hybrid DFT (HSE06) run on CaBi₂O₄ [R3̄m], (0001) surface plane, outermost layer Bi, subsurface O, from the bulk band edges finished: ionisation energy = 5.01 eV
hybrid DFT (HSE06) run on olivine-type Mg₂SiS₄, Si-site P (P_Si) finished: (−/+) level relative to the valence band maximum = 2.59 eV, (−/+) level's depth below the conduction band minimum = 1.44 eV, (3−/−) level relative to the valence band maximum = 3.70 eV, (3−/−) level's depth below the conduction band minimum = 0.33 eV
DFT (r2SCAN) run on BaAu₂Al [Pnma], (1 0 1) surface plane, outermost layer Au, subsurface Ba and Au finished: vacuum work function = 2.47 eV
DFT (r2SCAN) run on alpha-FeP4 [P21/c], (010) surface, ending in half a plane of Fe over 2 P, 2 P and Fe finished: Δz of surface Fe (positive away from the slab center) = -1.11 Å